HSE06 predicts that the (110) surface of Ca₂NbN₃ (C2/c) (10.8 Å thick) has an ionization potential of 2.85 eV. HSE06 predicts that a neutral missing oxygen atom (next to 1 Mg and 2 Si) in a sheet of MgSnSi₂O₆ (supercell of 30 atoms) (remark: doubtful) has an ionization potential of 3.66 eV. PBEsol predicts that the (010) surface of Cs₂SnZn₂Te₄ (C2/m) (9.0 Å thick) has an ionization potential of 3.95 eV. PBEsol gives the (101) surface of alpha-TeO₂ (8.1 Å thick) an ionization potential of 6.06 eV. LDA predicts that the (010) surface of CsTlCu2Cl4 (I222) (4.0 Å film) has an ionization potential of 5.62 eV. mTASK predicts that the (010) surface of Mg₃Zn₃S₅Se (Cm) (5.9 Å thick) has an ionization potential of 6.10 eV. MVS gives the (100) surface of PbSnO₃ (C2/m) (6.3 Å thick) an ionization potential of 7.24 eV. LDA predicts that the (110) surface of KF (Pm3̄m) (11.2 Å thick) has an ionization potential of 5.81 eV. In the lab, KF (Fm-3m) shows an ionisation energy of 10.44 eV (photoelectric threshold). LDA predicts that the (001) surface of GaAlP2 (P21/m) (12.9 Å film) has an ionization potential of 5.25 eV. TASK gives a (010) thin film of ordered Ga₀.₅Al₀.₅N (thickness of about 8 Å, with substitution of the outermost Ga by In) an ionization potential of 3.40 eV. r2SCAN+rVV10 predicts that a sheet of FeWO4Cl (P4/nmm) (1 layer) (remark: not the ground state) has an ionization potential of 8.40 eV. optPBE-vdW gives the (100) surface of In₂AlNAs₂ (I4̄m2) (5.9 Å thick) an ionization potential of 4.82 eV. r2SCAN predicts that a 2D sheet of ordered W₀.₄Mo₀.₆S₁.₈Se₀.₂ (remark: doubtful) has an ionization potential of 5.87 eV. rVV10 predicts that the (100) surface of MgPbSe₂ (C2/m) (4.0 Å thick) has an ionization potential of 4.90 eV. HSE06 gives the (100) surface of Ag₂CdSiS₄ (I4̄2m) (13.8 Å thick) an ionization potential of 6.64 eV. r2SCAN predicts that the (001) surface of RbHgSbSe3 (P21/c) (8.4 Å film) has an ionization potential of 4.64 eV. PBEsol predicts that the (112̄0) surface of Pb₃SnO₆ (R3̄) (8.9 Å thick) has an ionization potential of 5.43 eV. AM05 gives the (010) surface of Cu₂CdGeSSe₃ (Cm) (8.0 Å thick) an ionization potential of 5.23 eV. WC predicts that the (110) surface of MgLa₂O₄ (Cmce) (12.5 Å thick) has an ionization potential of 4.56 eV. TASK predicts that the (100) surface of RaAgSF (P4/nmm) (8.6 Å thick) has an ionization potential of 3.83 eV. r2SCAN predicts that the (110) surface of ordered Hg₀.₅Zn₀.₅O (I4̄2d) (7.0 Å thick) has an ionization potential of 6.28 eV. SOGGA gives the (110) surface of Pb3SnSe3Te (P4mm) (15.7 Å film) an ionization potential of 4.13 eV. SCAN+rVV10 predicts that a 2D sheet of ordered SnS₁.₅Se₀.₅ (P1̄) (2 monolayers) has an ionization potential of 6.78 eV. HSE06 gives the (100) surface of Rb2MgCl2I2 (I4/mmm) (12.7 Å film) an ionization potential of 6.00 eV. LDA predicts that a (0001) thin film of LaBr₃ (thickness of about 11 Å, with substitution of the outermost Br by I) has an ionization potential of 6.27 eV. r2SCAN+rVV10 predicts that the (010) surface of OII-HfO₂ (4.9 Å thick) has an ionization potential of 7.80 eV. PBEsol predicts that the (010) surface of CsBC₂F₈ (P2₁/m) (11.3 Å thick) has an ionization potential of 7.21 eV. r2SCAN predicts that the (100) surface of PbO (P212121) (7.9 Å film) has an ionization potential of 4.61 eV. LDA predicts that the (010) surface of Al2O3 (C2/c) (11.5 Å film) has an ionization potential of 7.22 eV. HISS predicts that a neutral missing gallium atom (site 4 of 5) in a sheet of InGa₅TeSe₅ (supercell of 36 atoms) (remark: doubtful) has an ionization potential of 5.80 eV. r2SCAN+D3(BJ) predicts that a 2D sheet of Pt₃TiTeSe₇ (Cm) (number of layers: 1) (remark: doubtful) has an ionization potential of 5.67 eV. PBEsol gives the (110) surface of AgAlTe₂ (Pmn2₁) (7.9 Å thick) (remark: doubtful: this method may have relaxed the cell to another structure than the given one) an ionization potential of 5.43 eV.